Calculated properties

We ran r2SCAN with HSE06 band edges on Al at the Si position in pectolite (NaCa2Si3O8(OH)) (2i Wyckoff site with reduced coordinates (0.15, 0.55, 0.78)) and found that its acceptor ionization energy (0/-1) is 1.09 eV and its acceptor level (0/-1) below Ec is 5.67 eV.
When Cr at the Mg position in Li4Ca2MgSi2N6 (space group C2/m) is calculated with r2SCAN with HSE06 band edges (remark: further charges may be stable), the triple donor level (+3/+2) above Ev is 0.53 eV, the triple donor level (+3/+2) below Ec is 4.06 eV, the double donor level (+2/+1) above Ev is 0.61 eV, the double donor level (+2/+1) below Ec is 3.98 eV, the donor level (+1/0) above Ev is 1.47 eV and the donor ionization energy (+1/0) is 3.12 eV.
When a neutral missing Ag atom in GdMgAg (space group P-62m) (Wyckoff position 2d (1/3, 2/3, 0.5), Ag-rich conditions) is calculated with DFT (r2SCAN), the formation energy is 1.20 eV.
We ran DFT (r2SCAN) on the ZrCo3B2 (10-11) surface (space group P6/mmm) (outermost layer a half layer of Co, subsurface B) and found that its Δz of surface Co (positive away from the slab center) is -0.35 Å.
We ran r2SCAN with HSE06 band edges on Dy on La's site in La2SiO5 (space group P21/c) (site 4e at 0.01 0.12 0.23) (remark: further charges may be stable) and found that its N_unpaired (excluding 4f, q = +2) is 0.00, its N_unpaired (excluding 4f, q = +1) is 1, its N_unpaired (excluding 4f, q = 0) is 0.00 and its N_unpaired (excluding 4f, q = -1) is 1.
When the (11-22) surface of HoHSe (space group P-6m2) (ending in half a plane of HoHSe over HoHSe) is calculated with DFT (r2SCAN), the E_surf is 1.05 J m⁻².
When the LiUN2 (103) surface (space group I41/amd) (outermost layer Li, subsurface a half layer of N and N) is calculated with DFT (r2SCAN), the magnetic moment within the atomic spheres of the uppermost U atoms is 0.91 μ_B.
We ran DFT (r2SCAN) on the (111) surface of Y2B3C2 (space group Cmmm) (ending in B over YC) and found that its scalar surface stress ½ Tr f (positive if tensile) is 0.7 N/m.
We ran r2SCAN with HSE06 band edges on F at the O position in CaSi2O5 (space group P-1) (2i Wyckoff site with reduced coordinates (0.07, 0.2, 0.39)) and found that its number of unpaired electrons in the +1 charge state is 0.00, its number of unpaired electrons in the 0 charge state is 1 and its number of unpaired electrons in the -1 charge state is 0.00.
When interstitial Zn in α-Si3N4 (space group P31c) is calculated with DD-RSH-CAM, the luminescence band width at 300 K for capture of an electron by the defect with charge +2 is 0.68 eV.
When Sm on Ti's site in TiO2-II (space group Pbcn) is calculated with r2SCAN with HSE06 band edges, the N_unpaired (excluding 4f, q = +1) is 0.00, the N_unpaired (excluding 4f, q = 0) is 1 and the N_unpaired (excluding 4f, q = -1) is 0.00.
We ran r2SCAN with HSE06 band edges on Ga on the Mg site in CuMg2GaSe4 (space group I-42m) (optimal growth conditions for forming the defect) (remark: further charges may be stable) and found that its defect formation energy at mid-gap is 0.08 eV.
We ran hybrid DFT (HSE06) on a configurationally random alloy of ZnSn(As0.75P0.25)2 (space group I-42d) and found that its theoretical band gap including spin-orbit coupling is 0.91 eV and its theoretical band-gap bowing is 0.08 eV.
When a configurationally random alloy of BaSi0.75Ge0.25O3 (space group P212121) is calculated with DFT (r2SCAN), the volume is 16.3 A^3/atom.
When the AgInW2O8 (110) surface (space group P2/c) (outermost layer O, subsurface O, WO, In and O, from the bulk band edges) is calculated with DFT (r2SCAN), the electron affinity is 4.77 eV.
When the La4IrPtAu2 (001) surface (space group P2/m) (outermost layer 2 La, subsurface IrPt) is calculated with DFT (r2SCAN), the workfunction is 2.75 eV.
When the ordered CuGa0.5Al0.5O2 (11-20) surface (space group P-3m1) (outermost layer Cu2GaAlO4, subsurface Cu2GaAlO4) is calculated with DFT (r2SCAN), the E_CBM − ESS (lowest unoccupied surface state) is 0.26 eV and the scalar surface stress ½ Tr f (positive if tensile) is 1.0 N/m.
We ran r2SCAN+rVV10 on the (001) surface of BaMg2Bi2 (space group I4/mmm) (ending in half a plane of Ba over Bi, from the bulk band edges) and found that its electron affinity is 1.56 eV.
When a random alloy of V0.5Nb1.5O5 (space group C2/c) is calculated with hybrid DFT (HSE06), the theoretical band gap including spin-orbit coupling is 3.37 eV.
We ran DFT (r2SCAN) on the Ti4CO (100) surface (space group I41md) (outermost layer Ti, subsurface Ti2CO) and found that its scalar surface stress ½ Tr f (positive if tensile) is 1.0 N/m.
We ran hybrid DFT (HSE06) on a random alloy of Lu0.7Sc1.3Si2O7 (space group C2/m) and found that its theoretical bandgap energy is 6.47 eV.
We ran r2SCAN with HSE06 band edges on Ge on the Si site in ordered CdGe0.5Si0.5P2 (space group I-4) (optimal growth conditions for forming the defect) and found that its defect formation energy at mid-gap is 0.04 eV.
When interstitial O in beta-Ga2O3 (space group C2/m) is calculated with DFT (r2SCAN), the donor level (+1/0) above Ev is 0.64 eV and the transition level (0/-2) above Ev is 2.34 eV.
When the Ba5Ga5Sn (10-11) surface (space group P-6m2) (outermost layer BaGa, subsurface 2 Ba) is calculated with DFT (r2SCAN), the workfunction is 2.21 eV.